BRh6Sc2 (Fm-3m), on the lattice of Ti2Rh6B; DFT (r2SCAN); nearest-neighbor distance averaged over all atoms 2.193 Å; average of the 12 shortest interatomic distances from the Sc site 2.771 Å
CdInPSe (R3m); PET-OMAD-S (machine-learned potential); cell volume per atom 26.7 Å³/atom
As4Ca2Ga2Sr (C2/m); PET-OMat-S (machine-learned potential); shear modulus (VRH average) 21.88 GPa; Young's modulus E in the Hill approximation 53.66 GPa; Poisson's ratio (Voigt–Reuss–Hill average) 0.226; longitudinal acoustic velocity (polycrystalline average) 3.875 km s⁻¹; transverse acoustic velocity v_T in polycrystalline form 2.305 km s⁻¹; elastic-constant Debye temperature T_D 252.7 K
F6FeLa (Fm-3m), -0.8% biaxial strain in the (110) plane; DFT (PBEsol); cell volume per atom 19.1 Å³/atom
ordered GaAs0.25P0.25Sb0.5 (I-4); DFT-LDA; hardness (Vickers, empirical estimate) 6.309 GPa; longitudinal acoustic velocity (polycrystalline average) 4.766 km s⁻¹; transverse acoustic velocity v_T in polycrystalline form 2.778 km s⁻¹; elastic-constant Debye temperature T_D 317.7 K
CaIn2Se4 (Fd-3m); DFT (r2SCAN); frequency of the lowest Γ-point optical mode (negative values denote imaginary frequencies) 44.47 cm⁻¹; mean phonon thermal conductivity κ_ph at a temperature of 300 K 1.709 W m-1 K-1; average κ_L at 300 K (isotopically pure) 1.712 W m-1 K-1
hcp cobalt metal (P63/mmc), +4.5% shear strain between [1-100] and [0001]; PBEsol+DMFT; largest long-lived d-shell local moment in the paramagnetic state 0.638 μ_B; max. instantaneous d moment 1.580 μ_B; mass enhancement m*/m 1.977
Ir7V (Fm-3m); SevenNet-0 (machine-learned potential); formation energy -0.21 eV per atom
K2NaVO8 (I-42m); MACE-MPA-0 (machine-learned potential) (remark: doubtful: it relaxed to a cell whose proportions differ from the given one's by over 8%); cell volume per atom 14.8 Å³/atom
ordered Sc0.5Ga0.5N (Pmn21); HSE06+BSE; refractive index at 589 nm including excitonic effects 2.610
CaO6Pb2Ru (R-3); SevenNet-l3i5 (machine-learned potential); elastic stiffness c44 35.25 GPa; Poisson's ratio (Voigt–Reuss–Hill average) 0.328; longitudinal acoustic velocity (polycrystalline average) 4.440 km s⁻¹; transverse acoustic velocity v_T in polycrystalline form 2.245 km s⁻¹; elastic-constant Debye temperature T_D 307.6 K
La2AuGe (Fm-3m); MS2; formation energy -0.75 eV per atom
AlGeMn2 (I4mm); HSE12s; theoretical band-gap energy 0.00 eV
AlNbPd2 (P4/mmm); hybrid DFT (HSE06); density of states within about 0.4 eV of the Fermi energy 0.485 states/eV per atom
ordered CsNa1.5Li0.5P (Pm); DFT-LDA; directional harmonic mean hole mass ⟨1/m_h*⟩⁻¹ 1.079 m₀
MoSTe (R3m), +2% biaxial strain in the (0001) plane; r2SCAN+rVV10; cell volume per atom 21.9 Å³/atom
rock-salt HfN (Fm-3m); TM; density of states within about 0.4 eV of the Fermi energy 0.295 states/eV per atom
AsIn3PSb (Cm); DFT (PBEsol); cell volume per atom 29.2 Å³/atom
AuBiIn2Sn (P3m1); HISS; frequency of the lowest Γ-point optical mode (negative values denote imaginary frequencies) 36.02 cm⁻¹
C3Nb2TaTi (R3m); MACE-MPA-0 (machine-learned potential) (remark: without LO-TO splitting); maximum zone-center phonon frequency (no LO-TO splitting) 637 cm⁻¹
TaCo (Cmcm); DFT (r2SCAN); ρ(300 K) 18.9 μΩ-cm
NbPd6Ga (P4/mmm); DFT (r2SCAN); density of states within about 0.2 eV of the Fermi energy 0.232 states/eV per atom
InN6Sc5 (P2/m); DFT (r2SCAN); frequency of the lowest Γ-point optical mode (negative values denote imaginary frequencies) 128.6 cm⁻¹
CoHfNiSi2 (I-4m2); PET-OMat-S (machine-learned potential); cell volume per atom 13.4 Å³/atom